First-principles data

1. free-standing (100) slab of antipolar orthorhombic (Pbca) ZrO2 with 2 cation layers, indexed with a = 10.1 Å, b = 5.3 Å, c = 5.1 Å, no adsorbates: HSE06 on r2SCAN+rVV10 geometries (remark: not checked against measurements) surface energy (mean of both faces) 1.58 J/m², energy relative to the bulk monoclinic (P21/c) phase 1378.2 meV per cation, energy of the crystal that it was cut from relative to the bulk monoclinic (P21/c) phase 55.1 meV per cation, magnitude of the difference between its faces' vacuum levels 0.00 eV
2. freestanding Ga2O3 membrane with (-201) faces and 6 cation layers, taken from the β polymorph (C2/m), indexed on a 12.2 × 3.0 × 5.8 Å cell, 2×1 cell, with 1 × (3 O replaced by 2 N) on each face per 45 Å² cell: one-shot HSE06 on r2SCAN+rVV10 orbitals and geometries (remark: not checked against measurements) surface energy (mean of both faces, relative to the crystal and free NH3 and H2O at 0 K) 2.11 J/m², energy relative to the bulk β (C2/m) phase and free NH3 and H2O at 0 K 492.5 meV per cation, energy change from the bare film (per 3 O replaced by 2 N, taking up NH3 and giving off H2O, negative if favorable) 3.262 eV, change in ionisation energy from the bare film (from the bulk band edge, mean of both faces) -0.78 eV
3. tetragonal pentamolybdenum trisilicide (I4/mcm, No. 140), (101)-oriented surface, outer planes as cut: Mo/Mo/Si/Mo at depths of 0.0/0.7/1.1/1.3 Å, axes: 9.7 × 9.7 × 4.9 Å: r2SCAN+rVV10//rev-vdW-DF2 (remark: not checked against measurements) surface energy (at mid-range chemical potentials) 3.02 J/m²
4. Pca2_1 Hf0.5Zr0.5O2 (010) slab in vacuum (6 cation layers), polar axis c, Hf and Zr in alternate planes, in-plane lattice relaxed, with areas as cut, bare: r2SCAN+rVV10 (remark: not checked against measurements) surface energy (mean of both faces) 2.19 J/m², energy relative to the bulk monoclinic (P21/c) phase 642.4 meV per cation, energy of the crystal that it was cut from relative to the bulk monoclinic (P21/c) phase 38.7 meV per cation, magnitude of the difference between its faces' vacuum levels 0.00 eV
5. free-standing (100) slab of tetragonal (P42/nmc) HfO2 with 8 cation layers, Miller indices refer to a 3.6 × 3.6 × 5.2 Å cell, 1×2 supercell, clean surfaces: PBEsol on r2SCAN+rVV10 geometries (remark: not checked against measurements; it may have no barrier to the lower form; only metastable) surface energy (mean of both faces) 1.54 J/m², energy relative to the bulk monoclinic (P21/c) phase 577.4 meV per cation, magnitude of the difference between its faces' vacuum levels 0.44 eV
6. free-standing fluorite-type CeO2 (Fm-3m) nanosheet with (110) faces and 5 cation layers, uncovered surfaces: PBEsol on r2SCAN+rVV10 geometries (remark: not checked against measurements) surface energy (mean of both faces) 1.17 J/m², energy relative to the bulk cubic (fluorite, Fm-3m) phase 609.1 meV per cation, magnitude of the difference between its faces' vacuum levels 0.00 eV
7. free-standing (100) film of 5 cation layers cut from body-centred tetragonal (P42/mnm) AlN, indexed with a = 5.3 Å, b = 5.3 Å, c = 3.1 Å, no adsorbates: HSE06 on r2SCAN+rVV10 geometries (remark: not checked against measurements) surface energy (mean of both faces) 1.66 J/m², energy relative to the bulk wurtzite (P63mc) phase 406.0 meV per cation, energy of the crystal that it was cut from relative to the bulk wurtzite (P63mc) phase 66.8 meV per cation, magnitude of the difference between its faces' vacuum levels 0.00 eV
8. cubic rhodium (Fm-3m, No. 225), (111)-oriented surface: RPBE//rev-vdW-DF2 (remark: not checked against measurements) surface energy 1.80 J/m²
9. HfSi (Pnma), (110) surface, outer planes as cut: Si/Si/Hf/Hf at depths of 0.0/0.3/0.7/1.2 Å, axes: 6.9 × 3.8 × 5.2 Å: RPBE//rev-vdW-DF2 (remark: not checked against measurements) surface energy (at mid-range chemical potentials) 1.65 J/m²
10. tetragonal molybdenum disilicide (I4/mmm, No. 139), (112)-oriented surface, outer planes as cut: Mo/Si/Si/Mo at depths of 0.0/0.6/1.3/2.0 Å, axes: 3.2 × 3.2 × 7.9 Å: rev-vdW-DF2 (remark: not checked against measurements) surface energy (at mid-range chemical potentials) 3.26 J/m², surface energy (Si-poor limit) 3.06 J/m², surface energy (Si-rich limit) 3.47 J/m²
11. cubic nickel monoaluminide (Pm-3m, No. 221), (6 -1 1) surface, unreconstructed, vicinal to Al-ended (100), third lowest-energy edge termination in PBEsol at midway chemical potentials, whose least coordinated atom is Al with 4 neighbours, with 1 more Al atom per period than the crystal and its terraces would have: PBEsol (remark: not checked against measurements) surface energy (chemical potentials midway between the pure elements' limits) 2.52 J/m²
12. orthorhombic titanium monosilicide (Pnma, No. 62), (111)-oriented surface, outer planes as cut: Si/Ti/Ti/Si at depths of 0.0/0.3/0.5/0.8 Å, axes: 6.5 × 3.6 × 5.0 Å: rev-vdW-DF2 (remark: not checked against measurements) surface energy 2.46 J/m²